Q: What does PET-OMat-S (machine-learned potential) give for the Fe₂Ni₃ (001) surface (space group Immm) (d_slab = 12.6 Å)?
A: The surface energy σ is 2.45 J m-2.

Q: What does DFT-PBE give for the Zr₂SiGe (010) surface (space group P2₁/m) (d_slab = 3.9 Å)?
A: The mean nearest-neighbor separation is 2.630 Å, the slab thickness d between the centres of the outermost atoms is 2.269 Å and the min. internuclear distance is 2.416 Å.

When CuI (P63mc) is measured, a = 4.31 Å (β (wurtzite), high-temperature phase, stable 402-440 C, high-temperature X-ray diffraction).
Task: estimate the DFT-PBEsol result for wurtzite CuI (space group P6₃mc).
Answer: a 4.192 Å and lattice parameter c 6.905 Å

Task: estimate the PBE0@PBE result for the Ge₄S₃Se₅ (100) surface (space group C2) (d_slab = 10.2 Å).
Answer: ionisation energy 6.63 eV

Task: estimate the HSE06@PBE result for a (010) thin film of HfZrO₄ (≈10-Å-thick layer with the outermost O substituted by S, indices in the ordered crystal's lattice basis).
Answer: calculated band gap 3.70 eV

Q: What does r2SCAN+rVV10 give for a 2D sheet of GeS?
A: The electron affinity (EA) is 3.32 eV.

Q: What does WC give for the Sr₂PdZnSi₆ (010) surface (space group Cm) (d_slab = 4.4 Å) (remark: doubtful)?
A: The density of electronic states g(E) within roughly 0.2 eV on either side of the Fermi level is 0.545 states/eV per atom.

Task: estimate the PET-OMAD-S (machine-learned potential) result for Ga₂NP (space group P3m1).
Answer: bulk modulus 108 GPa